formula, symmetry, method, remark, RPBE energy of CH4 fragments coadsorbed on neighboring sites [eV]
orthorhombic YMgRhIn3 (211), "Pmma, #51", RPBE, "on (211), C next to Rh, H to Rh and Y", 0.60